* Ba3GaAlSi2 in Imm2: r²SCAN absorption cross section per unit volume of a small sphere in water from 400 to 700 nm 12 μm²/μm³, absorption cross section per unit volume of a small sphere in water from 700 to 1350 nm 4.7 μm²/μm³
* Ho5S7 in C2/m: r²SCAN absorption cross section per unit volume of a small sphere in water from 400 to 700 nm 2.7 μm²/μm³, absorption cross section per unit volume of a small sphere in water from 700 to 1350 nm 11 μm²/μm³
* Ti5NiPd4 in P4/mmm: r²SCAN absorption cross section per unit volume of a small sphere in water from 400 to 700 nm 17 μm²/μm³, absorption cross section per unit volume of a small sphere in water from 700 to 1350 nm 5.5 μm²/μm³
* orthorhombic Sc<sub>3</sub>Rh<sub>4</sub>Si<sub>4</sub> in Immm: r²SCAN absorption cross section per unit volume of a small sphere in water from 400 to 700 nm 15 μm²/μm³, absorption cross section per unit volume of a small sphere in water from 700 to 1350 nm 5.1 μm²/μm³
* tetragonal ZrNiGa<sub>5</sub> in P4/mmm: r²SCAN absorption cross section per unit volume of a small sphere in water from 400 to 700 nm 12 μm²/μm³, absorption cross section per unit volume of a small sphere in water from 700 to 1350 nm 4.8 μm²/μm³
* tetragonal Ca<sub>2</sub>PdAu<sub>3</sub>Ga<sub>4</sub> in P-4m2: r²SCAN absorption cross section per unit volume of a small sphere in water from 400 to 700 nm 28 μm²/μm³, absorption cross section per unit volume of a small sphere in water from 700 to 1350 nm 4.0 μm²/μm³
* rhombohedral LaNiRh<sub>2</sub>Ga<sub>4</sub> in R-3m: r²SCAN absorption cross section per unit volume of a small sphere in water from 400 to 700 nm 20 μm²/μm³, absorption cross section per unit volume of a small sphere in water from 700 to 1350 nm 6.2 μm²/μm³
* BaZnGa2Si in Imm2: r²SCAN absorption cross section per unit volume of a small sphere in water from 400 to 700 nm 10 μm²/μm³, absorption cross section per unit volume of a small sphere in water from 700 to 1350 nm 5.3 μm²/μm³
* tetragonal Co<sub>2</sub>NiInC in P4/mmm: r²SCAN absorption cross section per unit volume of a small sphere in water from 400 to 700 nm 17 μm²/μm³, absorption cross section per unit volume of a small sphere in water from 700 to 1350 nm 4.8 μm²/μm³
* hexagonal BaAg<sub>3</sub>Te<sub>3</sub> in P6<sub>3</sub>/m: r²SCAN+rVV10 absorption cross section per unit volume of a small sphere in water from 400 to 700 nm 3.2 μm²/μm³, absorption cross section per unit volume of a small sphere in water from 700 to 1350 nm 12 μm²/μm³
* cubic Nb<sub>6</sub>WGa in Pm-3: r²SCAN absorption cross section per unit volume of a small sphere in water from 400 to 700 nm 12 μm²/μm³, absorption cross section per unit volume of a small sphere in water from 700 to 1350 nm 2.9 μm²/μm³
* YRh2Ir3 in P6/mmm: r²SCAN absorption cross section per unit volume of a small sphere in water from 400 to 700 nm 13 μm²/μm³, absorption cross section per unit volume of a small sphere in water from 700 to 1350 nm 2.9 μm²/μm³